Simulation summary

MACE-MPA-0 (machine-learned potential) run on SnMgN2 (P-6m2) finished: mean atomic volume = 13.2 Å³ per atom
PET-OMat-S (machine-learned potential) run on VTi5C6 (C2/m) finished: mean atomic volume = 10.0 Å³ per atom
PBE run on GaBNP (P3m1) finished: mean atomic volume = 12.0 Å³ per atom
PBE run on Zn4SSeTe2 (P3m1) finished: mean atomic volume = 25.6 Å³ per atom